Simulation summary

one Ti adatom on strained Au(111) (εxx = εyy = +1.5%) / r²SCAN+rVV10 / nearest-neighbor Au distance at the saddle point of the minimum-barrier hop: 2.53 Å / height above the topmost atom of the clean surface at the saddle point of the lowest-barrier hop: 1.74 Å / q_Bader at the saddle point of the easiest hop: 1.26 e / abs(μ_spin) on the adatom (Hirshfeld, easiest-hop saddle): 1.74 Bohr magnetons